Computed values

According to vdW-DF2, Br$_2$ over a complete fcc-hollow H adlayer on Ru(0001) (molecularly adsorbed at 0.99 per nm²) (remark: not checked against measurements; at best metastable, as a reacted form is lower in r2SCAN+rVV10) has an E$_{ads}$ (negative for stable adsorption) of -0.36 eV.
At the RPBE-D3//r²SCAN+rVV10 level, SiF$_4$ adsorbate on a bare α-Al$_2$O$_3$(0001) slab (molecularly adsorbed at 0.73 per nm²) (remark: not checked against measurements; partly dissociated, with a bond stretched by over 18%; a bond of the surface opens) shows an E$_{ads}$ (negative for stable adsorption) of -1.83 eV.
At the HSE06-D3//r²SCAN+rVV10 level, InMe3 adsorbed on amorphous SiO2 with 4.1 F per nm² (coverage 0.69 per nm², intact) (remark: not checked against measurements; one small patch, and a learned potential made the glass; the surface is metastable, as it has a lower form) shows an E$_{ads}$ (negative for stable adsorption) of -0.67 eV.
According to r²SCAN+rVV10 in VASP, Mo(110) with adsorbed NH and no other surface species or termination layer (molecularly adsorbed at 0.89 per nm²) (remark: this method missed its lab check) has an E$_{ads}$ (negative for stable adsorption) of -5.98 eV.
According to r²SCAN+rVV10, MeOH adsorbed on aminated monoclinic HfO2(001), with 3.8 bridging NH2 and 3.8 bridging OH per nm² (coverage 0.95 per nm², intact) (remark: not checked against measurements; the surface is metastable, as it has a lower form) has an E$_{ads}$ (negative for stable adsorption) of -1.04 eV.
At the rev-vdW-DF2//r²SCAN+rVV10 level, AsH3 adsorbed on Si(100)-(2×1), with one NH2 and one H on each dimer, and every NH2 on the same side of the row (coverage 0.85 per nm², intact) (remark: not checked against measurements) shows an E$_{ads}$ (negative for stable adsorption) of -0.18 eV.
At the r²SCAN+rVV10//rev-vdW-DF2 level, Al(C2H5)I2 adsorbed on Al-terminated θ-CuAl2(001) (remark: the same calculation in rev-vdW-DF2 missed its lab check) shows an adsorption energy (negative values indicate binding) of -1.96 eV and a formation energy ΔE$_f$ with respect to solid aluminum and gaseous CH$_4$, HI and H$_2$ of -2.42 eV.
According to ωB97M-V//r²SCAN+rVV10, MeOH adsorbed on amorphous Si3N4 with 4.3 NH2 and 4.3 NH per nm² (molecularly adsorbed at 0.86 per nm²) (remark: not checked against measurements; one small patch, and a learned potential made the glass; the surface is metastable, as it has a lower form) has an E$_{ads}$ (negative for stable adsorption) of -0.76 eV.